Simulation summary

We ran DFT (r2SCAN) on LaNiRhGe2 (space group P4/nmm) and found that its interband imaginary permittivity ε″ at 3 eV is 11 and its interband imaginary permittivity ε″ at 5 eV is 8.7.

We ran DFT (r2SCAN) on La3Ag2Zn2Si4 (space group Immm) and found that its interband imaginary permittivity ε″ at 0.5 eV is 29, its interband imaginary permittivity ε″ at 0.75 eV is 27, its interband imaginary permittivity ε″ at 1 eV is 21, its interband imaginary permittivity ε″ at 1.25 eV is 21, its interband imaginary permittivity ε″ at 1.5 eV is 20 and its interband imaginary permittivity ε″ at 2 eV is 21.